| Crystal | Case | Theory | Remark | Result |
|---|---|---|---|---|
| reaction 3/2 [RhCl(CO)2]2(g) + 11/2 SiH4(g) → Rh3Si4(s) + 3/2 SiCl2(g) + 6 CO(g) + 11 H2(g) | - | r2SCAN+rVV10//rev-vdW-DF2 | this method missed its lab check, putting depositions too far uphill | ΔE_elec of reaction -0.32 eV |
| reaction Ru(hfac)2(CO)2(g) + 8 chd(g) → Ru(s) + 9 C6H6(g) + 6 CO(g) + 12 HF(g) | chd: 1,3-cyclohexadiene, hfac: hexafluoroacetylacetonate | r2SCAN+rVV10//rev-vdW-DF2 | this method missed its lab check, putting depositions too far uphill | ΔE_elec of reaction -0.36 eV; reaction free energy at 200 °C with each gas at 1 bar -14.05 eV; reaction free energy at 300 °C with each gas at 1 bar -16.66 eV; reaction free energy at 400 °C with each gas at 1 bar -19.27 eV |
| the reaction Sc(N(CH3)2)3(g) + SiH3Cl(g) → ScSi(s) + 3 CH3NCH2(g) + 5/2 H2(g) + HCl(g) | - | r2SCAN+rVV10//rev-vdW-DF2 | this method missed its lab check, putting depositions too far uphill | ΔE_elec of reaction 3.78 eV; reaction free energy at 200 °C with each gas at 1 bar 0.46 eV; reaction free energy at 300 °C with each gas at 1 bar -0.12 eV; reaction free energy at 400 °C with each gas at 1 bar -0.71 eV |
| the reaction Ni(iPr-dad)2(g) + Al(CH3)3(g) + 3/2 H2(g) → NiAl(s) + 2 iPr-dad(g) + 3 CH4(g) | iPr-dad: 1,4-diisopropyl-1,4-diazabutadiene | r2SCAN+rVV10//rev-vdW-DF2 | this method missed its lab check, putting depositions too far uphill | ΔE_elec of reaction -2.59 eV; reaction free energy at 200 °C with each gas at 1 bar -3.49 eV; reaction free energy at 300 °C with each gas at 1 bar -3.71 eV; reaction free energy at 400 °C with each gas at 1 bar -3.92 eV |
| the reaction Cu(hfac)2(g) + SiH(CH3)3(g) → Cu(s) + Si(CH3)3(OC(CF3)(CHC(CF3)(O)))(g) + Hhfac(g) | Hhfac: hexafluoroacetylacetone (enol), hfac: hexafluoroacetylacetonate | optB88-vdW//rev-vdW-DF2 | this method missed its lab check, putting depositions too far uphill | ΔE_elec of reaction -1.50 eV; reaction free energy at 200 °C with each gas at 1 bar -1.60 eV; reaction free energy at 300 °C with each gas at 1 bar -1.63 eV; reaction free energy at 400 °C with each gas at 1 bar -1.67 eV |
| reaction 3 Ni(CH2CHCH2)2(g) + AlCl3(g) + 9/2 H2(g) → Ni3Al(s) + 6 CH3CHCH2(g) + 3 HCl(g) | - | RPBE//rev-vdW-DF2 | this method missed its lab check, putting depositions too far uphill | ΔE_elec of reaction -3.83 eV; reaction free energy at 200 °C with each gas at 1 bar -4.34 eV; reaction free energy at 300 °C with each gas at 1 bar -4.57 eV; reaction free energy at 400 °C with each gas at 1 bar -4.78 eV |
| reaction 2 MoOCl4(g) + 3 H2(g) → Mo(s) + MoO2Cl2(g) + 6 HCl(g) | - | r2SCAN+rVV10//rev-vdW-DF2 | this method missed its lab check, putting depositions too far uphill | ΔE_elec of reaction 1.06 eV; reaction free energy at 200 °C with each gas at 1 bar -0.45 eV; reaction free energy at 300 °C with each gas at 1 bar -0.77 eV; reaction free energy at 400 °C with each gas at 1 bar -1.07 eV |
| net reaction TiF₄(g) + 6SiH₃Cl(g) = TiSi₂(s) + SiF₄(g) + 3SiCl₂(g) + 9H₂(g) | - | r2SCAN+rVV10//rev-vdW-DF2 | this method missed its lab check, putting depositions too far uphill | ΔE_elec of reaction 3.37 eV; reaction free energy at 200 °C with each gas at 1 bar -0.13 eV; reaction free energy at 300 °C with each gas at 1 bar -0.78 eV; reaction free energy at 400 °C with each gas at 1 bar -1.43 eV |
| the reaction 13/3 Al(CH3CH(CH2)CH3)3(g) + [RuCl2(CO)3]2(g) → Ru2Al3(s) + 4/3 AlCl3(g) + 13 CH3C(CH2)CH3(g) + 6 CO(g) + 13/2 H2(g) | - | r2SCAN+rVV10//rev-vdW-DF2 | this method missed its lab check, putting depositions too far uphill | ΔE_elec of reaction 9.14 eV; reaction free energy at 200 °C with each gas at 1 bar -8.18 eV; reaction free energy at 300 °C with each gas at 1 bar -11.31 eV; reaction free energy at 400 °C with each gas at 1 bar -14.42 eV |
| reaction 3 MoBr4(g) + 5 SiH3CH3(g) → Mo3Si(s) + 4 SiHBr3(g) + 11/2 H2(g) + 5 CH3(g) | - | r2SCAN+rVV10//rev-vdW-DF2 | this method missed its lab check, putting depositions too far uphill | ΔE_elec of reaction 2.95 eV; reaction free energy at 200 °C with each gas at 1 bar -1.20 eV; reaction free energy at 300 °C with each gas at 1 bar -1.92 eV; reaction free energy at 400 °C with each gas at 1 bar -2.64 eV |
| reaction Co(acac)2(g) + 4 SiH3Cl(g) → CoSi2(s) + 3/2 CH3CCC(CH3)O(g) + 2 SiCl2(g) + 5/2 CO(g) + 17/2 H2(g) | acac: acetylacetonate | r2SCAN+rVV10//rev-vdW-DF2 | this method missed its lab check, putting depositions too far uphill | ΔE_elec of reaction 9.46 eV; reaction free energy at 200 °C with each gas at 1 bar 2.05 eV; reaction free energy at 300 °C with each gas at 1 bar 0.73 eV; reaction free energy at 400 °C with each gas at 1 bar -0.60 eV |
| reaction Pt(CH2CHCH2)2(g) → Pt(s) + 7/4 CH2CCH2(g) + 3/4 CH4(g) | - | rev-vdW-DF2 | this method missed its lab check, putting depositions too far uphill | ΔE_elec of reaction 0.64 eV; reaction free energy at 200 °C with each gas at 1 bar -0.70 eV; reaction free energy at 300 °C with each gas at 1 bar -0.95 eV; reaction free energy at 400 °C with each gas at 1 bar -1.19 eV |
| reaction Ir(CH2CHCHCH2)Cp(g) + 31/10 N2H4(g) → Ir(s) + 31/5 HCN(g) + 3 H2(g) + 14/5 CH4(g) | - | rev-vdW-DF2 | this method missed its lab check, putting depositions too far uphill | ΔE_elec of reaction 2.62 eV; reaction free energy at 200 °C with each gas at 1 bar -4.26 eV; reaction free energy at 300 °C with each gas at 1 bar -5.43 eV; reaction free energy at 400 °C with each gas at 1 bar -6.61 eV |
| reaction 13 AlH(CH3)2(g) + [NiCl2]2(g) → Ni2Al3(s) + 6 Al(CH3)3(g) + 4 Al(CH3)2Cl(g) + 13/2 H2(g) | - | RPBE//rev-vdW-DF2 | this method missed its lab check, putting depositions too far uphill | ΔE_elec of reaction -14.22 eV; reaction free energy at 200 °C with each gas at 1 bar -13.84 eV; reaction free energy at 300 °C with each gas at 1 bar -13.83 eV; reaction free energy at 400 °C with each gas at 1 bar -13.81 eV |
| reaction 11/3 Ni2Al3(s) + Ni(tmeda)Cl2(g) → 25/3 NiAl(s) + 2 AlN(s) + 2 C(s) + 1/3 [AlCl3]2(g) + 4 CH4(g) | tmeda: tetramethylethylenediamine | RPBE//rev-vdW-DF2 | this method missed its lab check, putting depositions too far uphill | ΔE_elec of reaction -9.40 eV; reaction free energy at 200 °C with each gas at 1 bar -12.21 eV; reaction free energy at 300 °C with each gas at 1 bar -12.70 eV; reaction free energy at 400 °C with each gas at 1 bar -13.18 eV |
| reaction Ni(iPr-dad)2(g) + 2 SiH3N(CH3)2(g) → NiSi2(s) + 2 iPr-dad(g) + 2 CH3CN(g) + 6 H2(g) | iPr-dad: 1,4-diisopropyl-1,4-diazabutadiene | r2SCAN+rVV10//rev-vdW-DF2 | this method missed its lab check, putting depositions too far uphill | ΔE_elec of reaction 3.45 eV; reaction free energy at 200 °C with each gas at 1 bar -2.06 eV; reaction free energy at 300 °C with each gas at 1 bar -3.01 eV; reaction free energy at 400 °C with each gas at 1 bar -3.97 eV |
| reaction 5 Ti(CH3CH(CH3)O)4(g) + 3 SiH4(g) → Ti5Si3(s) + 20 CH3C(CH3)O(g) + 16 H2(g) | - | RPBE//rev-vdW-DF2 | this method missed its lab check, putting depositions too far uphill | ΔE_elec of reaction 23.74 eV; reaction free energy at 200 °C with each gas at 1 bar -0.10 eV; reaction free energy at 300 °C with each gas at 1 bar -4.30 eV; reaction free energy at 400 °C with each gas at 1 bar -8.51 eV |
| reaction NiCp(NO)(g) → Ni(s) + 13/4 C(s) + 1/2 CO2(g) + 1/2 N2(g) + 5/4 CH4(g) | - | RPBE//rev-vdW-DF2 | this method missed its lab check, putting depositions too far uphill | ΔE_elec of reaction -3.62 eV; reaction free energy at 200 °C with each gas at 1 bar -4.35 eV; reaction free energy at 300 °C with each gas at 1 bar -4.49 eV; reaction free energy at 400 °C with each gas at 1 bar -4.63 eV |
| reaction WH2Cp2(g) + 4/17 (CH3)3CNH2(g) → W(s) + 62/17 CH3CCH(g) + 2/17 N2(g) | - | optB88-vdW//rev-vdW-DF2 | this method missed its lab check, putting depositions too far uphill | ΔE_elec of reaction 4.82 eV; reaction free energy at 200 °C with each gas at 1 bar 2.24 eV; reaction free energy at 300 °C with each gas at 1 bar 1.73 eV; reaction free energy at 400 °C with each gas at 1 bar 1.22 eV |
| reaction Cu(P(CH3)3)(acac)(g) + 3/2 [Al(N(CH3)2)3]2(g) → CuAl2(s) + Al(N(CH3)2)2(acac)(g) + P(CH3)3(g) + 7/2 HN(CH3)2(g) + 7/2 CH3NCH2(g) | acac: acetylacetonate | r2SCAN+rVV10//rev-vdW-DF2 | this method missed its lab check, putting depositions too far uphill | ΔE_elec of reaction 6.63 eV; reaction free energy at 200 °C with each gas at 1 bar 0.92 eV; reaction free energy at 300 °C with each gas at 1 bar -0.17 eV; reaction free energy at 400 °C with each gas at 1 bar -1.25 eV |
| the reaction MoCl4(g) + 8 SiH2I2(g) → MoSi2(s) + 4 SiI4(g) + 2 SiCl2(g) + 8 H2(g) | - | optB88-vdW//rev-vdW-DF2 | this method missed its lab check, putting depositions too far uphill | ΔE_elec of reaction -1.10 eV; reaction free energy at 200 °C with each gas at 1 bar -3.37 eV; reaction free energy at 300 °C with each gas at 1 bar -3.77 eV; reaction free energy at 400 °C with each gas at 1 bar -4.19 eV |
| reaction Rh(hfac)(CO)2(g) + 3 O3(g) + 9/2 H2(g) → Rh(s) + CF3CHO(g) + CO2(g) + 3 CO(g) + 3 O2(g) + CH4(g) + H2O(g) + 3 HF(g) | hfac: hexafluoroacetylacetonate | optB88-vdW//rev-vdW-DF2 | this method missed its lab check, putting depositions too far uphill | ΔE_elec of reaction -10.38 eV; reaction free energy at 200 °C with each gas at 1 bar -13.70 eV; reaction free energy at 300 °C with each gas at 1 bar -14.49 eV; reaction free energy at 400 °C with each gas at 1 bar -15.25 eV |
| reaction Cu(hfac)(cod)(g) + 2 AlH3(N(CH3)3)(g) → CuAl(s) + AlH2(hfac)(g) + cod(g) + 2 N(CH3)3(g) + 2 H2(g) | cod: 1,5-cyclooctadiene, hfac: hexafluoroacetylacetonate | RPBE//rev-vdW-DF2 | this method missed its lab check, putting depositions too far uphill | ΔE_elec of reaction -1.93 eV; reaction free energy at 200 °C with each gas at 1 bar -3.99 eV; reaction free energy at 300 °C with each gas at 1 bar -4.39 eV; reaction free energy at 400 °C with each gas at 1 bar -4.78 eV |
| reaction ZrCp2Cl2(g) + Si2H6(g) → ZrSi2(s) + 2 CpH(g) + H2(g) + 2 HCl(g) | - | RPBE//rev-vdW-DF2 | this method missed its lab check, putting depositions too far uphill | ΔE_elec of reaction 2.71 eV; reaction free energy at 200 °C with each gas at 1 bar 0.83 eV; reaction free energy at 300 °C with each gas at 1 bar 0.45 eV; reaction free energy at 400 °C with each gas at 1 bar 0.08 eV |
| reaction 1/2 Al(CH3)3(g) + NiCl2(g) → Ni(s) + 1/2 Al(CH3)Cl2(g) + CH3Cl(g) | - | rev-vdW-DF2 | this method missed its lab check, putting depositions too far uphill | ΔE_elec of reaction -2.35 eV; reaction free energy at 200 °C with each gas at 1 bar -2.10 eV; reaction free energy at 300 °C with each gas at 1 bar -2.05 eV; reaction free energy at 400 °C with each gas at 1 bar -2.00 eV |
| reaction 1/2 Co2(CO)8(g) + 4 H2O2(g) → Co(s) + 4 CO2(g) + 4 H2O(g) | - | RPBE//rev-vdW-DF2 | this method missed its lab check, putting depositions too far uphill | ΔE_elec of reaction -14.11 eV; reaction free energy at 200 °C with each gas at 1 bar -16.16 eV; reaction free energy at 300 °C with each gas at 1 bar -16.58 eV; reaction free energy at 400 °C with each gas at 1 bar -16.98 eV |
| reaction SiH(CH3)3(g) → SiC(s) + H2(g) + 2 CH4(g) | - | optB88-vdW//rev-vdW-DF2 | not checked against measurements | ΔE_elec of reaction -0.40 eV; reaction free energy at 200 °C with each gas at 1 bar -1.51 eV; reaction free energy at 300 °C with each gas at 1 bar -1.70 eV; reaction free energy at 400 °C with each gas at 1 bar -1.89 eV |